Calculated properties

Calculations on TaNTe [P4/nmm] (cell parameters taken from UNTe) with HSE06+D3(BJ) yield a near-Fermi-level density of states (DOS, window half-width ≈ 0.2 eV) of 0.293 states/eV per atom.
With LDA, we obtain for Ni2AuSn [Amm2] a near-Fermi-level density of states (DOS, window half-width ≈ 0.2 eV) of 0.684 states/eV per atom.